Calculated properties

According to r²SCAN, Al₄InP₄Sb (space group R3m) has a calculated widest gap near the Fermi level of 0.594 eV and a calculated gap between filled and empty levels of 0.594 eV.

At the r2SCAN+rVV10 level, I substituting for S in LuSBr (space group Pmmn) (1 in 8) shows a calculated widest gap near the Fermi level of 2.862 eV and a calculated gap between filled and empty levels of 0.000 eV.